{"compound": "Cd2 Mn1 O8 P2", "space_group": "P-1", "method": "r²SCAN+U", "volume per atom [Å³/atom]": 12.8}
{"compound": "La4B4Cl5", "space_group": "C2/m", "method": "r2SCAN", "unscreened Drude plasma frequency ħω_p [eV]": 1.91, "lowest bare plasma energy over all polarisations [eV]": 0.37, "lowest plasmon frequency [eV]": 1.64, "width of the transparency window above the plasmon [eV]": 0.00, "solar-weighted absorptance of an optically thick sample [%]": 69, "daylight transmittance of a 10 nm film [%]": 56}
{"compound": "Al1 Ni1 O8 W2", "space_group": "P1", "method": "r²SCAN+U", "average Ni Bader charge [e]": 1.39, "average Al Bader charge [e]": 2.60, "average W Bader charge [e]": 3.05, "average O Bader charge [e]": -1.26}
{"compound": "Hg2 Pt1", "space_group": "P4/mmm", "observed": "formation enthalpy = -0.0795 eV/atom", "method": "r2SCAN", "formation energy per atom [eV per atom]": -0.11}
{"compound": "Pd7 Te3", "space_group": "C2/m", "method": "r2SCAN", "closest Pd–Te contact distance [Å]": 2.64}
{"compound": "Ge1 Mo1", "space_group": "P213", "method": "r2SCAN", "volume per atom [Å³/atom]": 15.3}
{"compound": "Ca1 Co1 Ga1 Zn2", "space_group": "P4/mmm", "method": "r2SCAN", "wavelength of the reflectance dip [nm]": 480, "minimum reflectance of the dip [%]": 47}
{"compound": "PtTe2 (platinum ditelluride)", "space_group": "R-3m", "observed": "PtTe2 (P-3m1): formation enthalpy = -14 kcal/mol (298 K)", "method": "r²SCAN+rVV10", "formation energy per atom [eV per atom]": -0.40}
{"compound": "RbUBr6", "space_group": "R-3", "method": "r²SCAN+rVV10", "electron effective mass for density of states calculations [m_0]": 9.6, "effective density of states in the conduction band at 300 K [cm^-3]": 7.4e+20, "spacing of the two lowest conduction bands in the spin channel of the CBM [eV]": 0.00, "m*_DOS,h [m_0]": 25, "effective density of states in the valence band at 300 K [cm^-3]": 3.2e+21, "VB1–VB2 splitting in the spin channel of the VBM [eV]": 0.44}
{"compound": "Ag1 Cu1 Pt2", "space_group": "R-3m", "method": "r2SCAN", "unscreened Drude plasma frequency ħω_p [eV]": 7.00, "lowest bare plasma energy over all polarisations [eV]": 5.13, "lowest plasmon frequency [eV]": 23.60, "negative of the ratio of the real to the imaginary part of the permittivity at 633 nm": 0.61, "solar-weighted absorptance of an optically thick sample [%]": 30, "daylight transmittance of a 10 nm film [%]": 27}
{"compound": "Co1 Cr1 P2", "space_group": "Pmc21", "method": "r2SCAN", "largest local spin moment inside an integration sphere [μB]": 1.64, "stabilization energy of the best altermagnetic state over the best competing magnetic state [meV per magnetic atom]": -190}
{"compound": "Y2Pt4In3Si", "space_group": "P-4m2", "method": "r2SCAN", "In 5p orbital occupancy per atom": 2.2, "occupied In 5p band center relative to the Fermi level [eV]": -3.44, "Si 3p orbital occupancy per atom": 2.9, "occupied Si 3p band center relative to the Fermi level [eV]": -3.87}
{"compound": "CsTiP2O7", "space_group": "P21/c", "method": "r²SCAN+U", "average Bader volume of Cs [Å³]": 34.4, "average Bader volume of Ti [Å³]": 8.3, "average Bader volume of P [Å³]": 2.8, "average Bader volume of O [Å³]": 15.9}
{"compound": "As1 Nb1 Ru1", "space_group": "P-62m", "method": "r2SCAN", "Nb 4d orbital occupancy per atom": 4.3, "occupied Nb 4d band center relative to the Fermi level [eV]": -2.96, "Ru 4d orbital occupancy per atom": 7.3, "occupied Ru 4d band center relative to the Fermi level [eV]": -2.94, "As 4s orbital occupancy per atom": 1.4, "occupied As 4s band center relative to the Fermi level [eV]": -12.95}
{"compound": "Ag1 Cl6 Sn1", "space_group": "C2/m", "method": "r²SCAN+rVV10 shifted to the HSE06 gap", "long-wavelength refractive index": 2.17, "electronic contribution to the dielectric constant": 4.69, "RI at 589 nm": 2.14, "birefringence in the long-wavelength limit": 0.505, "birefringence (λ = 589 nm)": 0.705, "energy at which direct absorption first reaches 1 per micrometre [eV]": 1.68}
{"compound": "Cu3 La1 Ni2", "space_group": "P6/mmm", "method": "r2SCAN", "volume-normalised absorption cross-section of a small spherical particle in water over 400–700 nm [μm²/μm³]": 19, "volume-normalised absorption cross-section of a small spherical particle in water over 700–1350 nm [μm²/μm³]": 4.0}
{"compound": "La2 Ni1 Sn6", "space_group": "Amm2", "method": "r2SCAN", "average Bader volume of La [Å³]": 24.0, "average Bader volume of Ni [Å³]": 16.7, "average Bader volume of Sn [Å³]": 29.2}
{"compound": "AgZn5Al2", "space_group": "Pbam", "method": "r2SCAN", "unscreened Drude plasma frequency ħω_p [eV]": 9.60, "lowest bare plasma energy over all polarisations [eV]": 8.19, "lowest plasmon frequency [eV]": 12.80, "negative of the ratio of the real to the imaginary part of the permittivity at 633 nm": 3.6, "solar-weighted absorptance of an optically thick sample [%]": 12, "daylight transmittance of a 10 nm film [%]": 25}
{"compound": "Cu1 O6 Ru1 Te1", "space_group": "C2/c", "method": "r2SCAN", "site-projected magnetic moment of Cu [μB]": 0.60, "site-projected magnetic moment of Ru [μB]": 1.21}
{"compound": "Mg4 Pt2 Y5", "space_group": "Pbam", "method": "r2SCAN", "Y 4d orbital occupancy per atom": 2.3, "occupied Y 4d band center relative to the Fermi level [eV]": -1.67, "Pt 5d orbital occupancy per atom": 9.0, "occupied Pt 5d band center relative to the Fermi level [eV]": -3.60}
{"compound": "Cu1 F6 Na1 Ra1", "space_group": "P312", "method": "r2SCAN", "electron effective mass in the ab plane [m_0]": 33}
{"compound": "Na3 Te6 Ti2 Y1", "space_group": "C2/m", "method": "r²SCAN+rVV10", "computed full band gap of the gapped spin channel [eV]": 0.85}
{"compound": "TiTa3Cr8", "space_group": "R3m", "method": "r2SCAN", "Im ε_inter at ħω = 0.5 eV": 39, "Im ε_inter at ħω = 0.75 eV": 25, "Im ε_inter at ħω = 1 eV": 22, "Im ε_inter at ħω = 1.25 eV": 31, "Im ε_inter at ħω = 1.5 eV": 39, "Im ε_inter at ħω = 2 eV": 50}
{"compound": "Al1 Sc1 Ti1", "space_group": "P63/mmc", "method": "r2SCAN", "formation energy per atom [eV per atom]": -0.30}